Simulation summary

WC-type MoN (space group P-6m2) by DFT-LDA (remark: without LO-TO splitting) → highest optical phonon frequency at Γ 521 cm-1